Computed values

SbTeI (space group C2/m) was studied in r2SCAN+rVV10, where its elastic stiffness constant C<sub>46</sub> equals 2.0 GPa. Within r2SCAN, Ta<sub>2</sub>ZnAl<sub>3</sub> intermetallic (space group P6<sub>3</sub>/mmc) is found to have a (ρλ)_max (worst transport axis) of 21.2 ×10⁻¹⁶ Ω m². Within r2SCAN, CaRh<sub>2</sub> intermetallic (space group P6<sub>3</sub>/mmc) is found to have a bare plasma frequency ω<sub>pl</sub> of 4.42 eV, an RMS Fermi velocity of 4.66 ×10⁵ m/s, a ρ<sub>0λ</sub> product of 12.4 ×10⁻¹⁶ Ω m², a min. plasma freq. of 3.50 eV, a largest principal plasma frequency of 4.82 eV and a resistivity–mean free path product along the best axis of 11.0 ×10⁻¹⁶ Ω m². Within r2SCAN, Ti<sub>4</sub>FeIr<sub>3</sub> intermetallic (space group I4/mmm) is found to have a mean Ti Bader volume of 9.1 Å^3, a mean Fe Bader volume of 14.3 Å^3 and a mean Ir Bader volume of 22.0 Å^3. In experiments on AgGaSiSe4 (orthorhombic), the density is 5.003 g/cm³ (180 K, calculated from X-ray cell). AgGaSiSe4 (space group I-4) was studied in r2SCAN+rVV10, where its shear modulus G equals 20.5 GPa, its E equals 52.8 GPa, its Poisson ratio (ν) equals 0.29, its density ρ equals 5.11 g/cm^3, its incompressibility K equals 40.9 GPa and its universal anisotropy equals 1.2. Within r2SCAN+rVV10, RbCuHfTe<sub>2</sub>S (space group Cmcm) is found to have an occupied Te 5s band center relative to the valence band maximum of -11.40 eV, a Te 5p orbital occupancy per atom of 4.7, an occupied Te 5p band center relative to the valence band maximum of -2.88 eV, a S 3p orbital occupancy per atom of 4.9 and an occupied S 3p band center relative to the valence band maximum of -4.03 eV. Within r2SCAN+rVV10, Sr2Ni2Zn (space group R-3m) is found to have a mean atoms-in-molecules (AIM) charge on Sr of 0.86 e, a mean atoms-in-molecules (AIM) charge on Ni of -0.74 e and a mean atoms-in-molecules (AIM) charge on Zn of -0.22 e. Within r2SCAN, Hf2TlC (space group P63/mmc) is found to have a Hf 5d orbital occupancy per atom of 2.9, a Tl 6s orbital occupancy per atom of 1.3, a normalized first moment of the occupied Tl 6s projected density of states about E<sub>F</sub> of -6.62 eV, a Tl 6p orbital occupancy per atom of 2.2, a normalized first moment of the occupied Tl 6p projected density of states about E<sub>F</sub> of -2.58 eV and a C 2p orbital occupancy per atom of 3.3. MgSi (magnesium silicide) (space group Pnma) was studied in r2SCAN, where its nearest-neighbour spacing d(Si–Si) equals 2.37 angstrom and its NN Mg–Si separation equals 2.71 angstrom. Within r2SCAN, Sc<sub>2</sub>Ni<sub>9</sub>Cu intermetallic (space group P4/mmm) is found to have an ε<sub>2</sub> at 0.5 eV excluding the intraband (Drude) term of 71, an ε<sub>2</sub> at 0.75 eV excluding the intraband (Drude) term of 50, an ε<sub>2</sub> at 1 eV excluding the intraband (Drude) term of 35, an ε<sub>2</sub> at 1.25 eV excluding the intraband (Drude) term of 38, an ε<sub>2</sub> at 1.5 eV excluding the intraband (Drude) term of 37 and an ε<sub>2</sub> at 2 eV excluding the intraband (Drude) term of 24. AgZn<sub>7</sub> intermetallic (space group Fm-3m) was studied in r2SCAN, where its optical absorption per unit volume of a small spherical particle in water between 400 and 700 nm equals 6.5 μm²/μm³ and its optical absorption per unit volume of a small spherical particle in water between 700 and 1350 nm equals 0.91 μm²/μm³. Within r2SCAN, Rb<sub>2</sub>KCrH<sub>6</sub> (rubidium potassium chromium hydride) (space group Fm-3m) is found to have a formation energy of -0.30 eV per atom. Ac<sub>2</sub>Au<sub>3</sub>Al<sub>4</sub>Sn intermetallic (space group P-4m2) was studied in r2SCAN, where its ε<sub>2</sub> at 3 eV excluding the intraband (Drude) term equals 18 and its ε<sub>2</sub> at 5 eV excluding the intraband (Drude) term equals 6.0. YMgInGa intermetallic (space group Pmmm) was studied in r2SCAN, where its real relative permittivity (n² − k²) at 633 nm equals -11 and its imaginary permittivity ε″ at 633 nm equals 33. Within r2SCAN+rVV10, Ag2InAsSe4 (space group P1) is found to have an Ag 4d orbital occupancy per atom of 9.8, an occupied Ag 4d band center relative to the valence band maximum of -3.78 eV, an In 5s orbital occupancy per atom of 1.1, an occupied In 5s band center relative to the valence band maximum of -6.33 eV, an In 5p orbital occupancy per atom of 1.6 and an As 4s orbital occupancy per atom of 1.9. Within r2SCAN, LaBi2RuO8 (space group Cmmm) is found to have a reflectance (λ = 450 nm) of 20 %, a reflectance (λ = 550 nm) of 26 %, a reflectance (λ = 633 nm) of 20 % and a reflectance (λ = 650 nm) of 19 %.